AgCuO2 in Pmna, no. 53 was studied in HSE (remark: doubtful: it includes the strain energy of another functional's geometry), where its total energy with respect to the Pmmm structure equals 39.71 meV/atom.